When the (010) surface of Sc2ZrCoCu2Al3 (Amm2) (17.0 Å film) is calculated with HSE06 (remark: doubtful: it includes the strain energy of another functional's geometry), the surface energy is 1.5 J/m².

When the (1 0 0) facet of tetragonal Pd2LaMg2 (I4/mmm, no. 139) (8.2 Å slab) is calculated with r2SCAN, the surface energy is 1.0 J/m².

We ran AM05 on the (1 0 1) facet of tetragonal Mn3B2 (P4/mbm, no. 127) (7.7 Å slab) (remark: doubtful: it includes the strain energy of another functional's geometry) and found that its surface energy is 3.7 J/m².

When the (11-20) surface of LiSrZnF6 (P312) (10.3 Å film) is calculated with PET-MAD-S 1.6 (machine-learned potential), the surface energy is 0.6 J/m².

When the (0 1 0) facet of monoclinic Mo2N3 (Cm, no. 8) (8.5 Å slab) is calculated with vdW-DF2 (remark: doubtful: it includes the strain energy of another functional's geometry), the surface energy is 2.1 J/m².

When the (1 0 0) facet of tetragonal Zn3Pt (I4/mmm, no. 139) (3.8 Å slab) is calculated with PBEsol, the surface energy is 1.2 J/m².

We ran PET-MAD-S 1.6 (machine-learned potential) on the (1 0 1) facet of tetragonal VNb4Ge3 (I4/mcm, no. 140) (11.2 Å slab) and found that its surface energy is 2.2 J/m².

We ran PET-MAD-S 1.6 (machine-learned potential) on the (11-20) surface of AgCu2 (P-3m1) (4.0 Å film) and found that its surface energy is 1.4 J/m².